DFT results

one Ta atom on free-standing pristine monolayer h-BN, at 2% biaxial tension, where it lands, in a periodic sheet of 72 atoms by r²SCAN+rVV10 -> energy of the highest occupied state referenced to the atom-side vacuum level -4.02 eV, E_LUMO − E_vac (atom side) -2.60 eV
one Mo atom on free-standing monolayer 1H-MoTe2 with one Te vacancy in the upper face, where it lands from above, in a periodic sheet of 62 atoms by HSE06+rVV10 on r²SCAN+rVV10 geometries -> energy of the highest occupied state referenced to the atom-side vacuum level -5.08 eV, E_LUMO − E_vac (atom side) -4.13 eV